According to PBEsol, PtCrO2 (C2/m) has a mean distance from the Pt site to its 2 nearest neighbours of 2.004 Å.